Calculated properties

cubic indium(III) arsenide (InAs) in F-43m, No. 216, pulled along [100] under a steady isostatic pressure of 4 GPa, otherwise free to deform, stress and strain zeroed after pressurization / RPBE (remark: not checked against measurements; in r2SCAN an instability sets in before the peak) / ideal tensile strength (first maximum of the true stress) 13.3 GPa / ε_eng at peak tensile stress 30 %
Ti2N in P42/mnm, anti-rutile-type structure, in tension along [001], other stresses relaxed / PBEsol (remark: the same calculation in r2SCAN missed its lab check) / ideal tensile strength (first maximum of the true stress) 42.5 GPa
molybdenum (Mo) in Im-3m, No. 229, periodically ordered alloy containing 1 Ir_Mo per 16 Mo lattice sites, neutral Mo15Ir supercell, space group Pm-3m, uniaxial tension along [100], transverse stresses relaxed / RPBE (remark: not checked against measurements; earlier instabilities weren't tested) / ideal tensile strength (first maximum of the true stress) 21.4 GPa / ε_eng at peak tensile stress 11.2 % / change in ideal tensile strength relative to the pure host -22.0 %
tetragonal niobium trialuminide (NbAl3) in I4/mmm, No. 139, D0₂₂ type, tensile loading along [100] superimposed on 8 GPa hydrostatic pressure held fixed, remaining stresses relaxed, stress and strain referred to the pressurized reference state / PBEsol (remark: not checked against measurements; in r2SCAN an instability sets in before the peak) / ideal tensile strength (first maximum of the true stress) 25.2 GPa / ε_eng at peak tensile stress 14.4 %
germanium (Ge) in Fd-3m, No. 227, periodically ordered alloy containing 1 O_Ge per 16 Ge lattice sites, charge-neutral Ge15O supercell, space group Imm2, [111] tensile loading, all other stresses zero / r2SCAN (remark: not checked against measurements; the cell distorts with no load, and only one orientation of that was followed; earlier instabilities weren't tested) / ideal tensile strength (first maximum of the true stress) 11.4 GPa / ε_eng at peak tensile stress 17.5 % / change in ideal tensile strength relative to the pure host -21.6 %
wolfram (W) in Im-3m, No. 229, periodically ordered alloy containing 1 Pd_W per 16 W lattice sites, neutral W15Pd supercell, space group Pm-3m, uniaxial tension along [100], transverse stresses relaxed / RPBE (remark: not checked against measurements; earlier instabilities weren't tested) / ideal tensile strength (first maximum of the true stress) 20.4 GPa / ε_eng at peak tensile stress 15 % / change in ideal tensile strength relative to the pure host -25.5 %
cubic aluminium phosphide (AlP) in F-43m, No. 216, tensile axis ∥ [100], all other σij = 0 / HSE06 on r2SCAN geometries (remark: the same calculation in r2SCAN missed its lab check; a rough estimate, from a coarse k-mesh; in r2SCAN an instability sets in before the peak) / ideal tensile strength (ITS) estimate at the critical strain from r2SCAN 34.5 GPa
cubic zirconium mononitride (ZrN) in Fm-3m, No. 225, pulled along [100] under a steady isostatic pressure of 8 GPa, otherwise free to deform, stress and strain zeroed after pressurization / PBEsol (remark: not checked against measurements; in r2SCAN an instability sets in before the peak) / ideal tensile strength (first maximum of the true stress) 37.7 GPa / ε_eng at peak tensile stress 12.5 %
cubic cadmium(II) telluride (CdTe) in F-43m, No. 216, tensile axis ∥ [221], all other σij = 0 / r2SCAN (remark: this method missed its lab check) / ideal tensile strength (first maximum of the true stress) 5.70 GPa / ideal strength normalized by Young's modulus 0.125
ruthenium metal (Ru) in P6_3/mmc, No. 194, periodically ordered alloy containing 1 Rh_Ru per 16 Ru lattice sites, electrically neutral P-6m2 cell of Ru15Rh, tensile test along [0001], fully relaxed apart from the imposed strain / PBEsol (remark: not checked against measurements; earlier instabilities weren't tested; the pure host has one before its peak) / ideal tensile strength (first maximum of the true stress) 43.6 GPa / ε_eng at peak tensile stress 11.2 % / change in ideal tensile strength relative to the pure host -8.5 %
indium(III) phosphide (InP) in F-43m, No. 216, periodically ordered alloy containing 1 Sn_In per 8 In lattice sites, electrically neutral F-43m cell of In7SnP8, tensile test along [111], fully relaxed apart from the imposed strain / HSE06 on r2SCAN geometries (remark: not checked against measurements; earlier instabilities weren't tested) / ideal tensile strength (ITS) estimate at the critical strain from r2SCAN 11.3 GPa
BAs in F-43m, in tension along [221], other stresses relaxed / PBEsol (remark: the same calculation in r2SCAN missed its lab check) / ideal tensile strength (first maximum of the true stress) 30.1 GPa
cubic rhodium aluminide (RhAl) in Pm-3m, No. 221, tensile axis ∥ [110], all other σij = 0 / r2SCAN (remark: this method missed its lab check; in r2SCAN an instability sets in before the peak) / ideal tensile strength (first maximum of the true stress) 34.1 GPa / ideal strength normalized by Young's modulus 0.112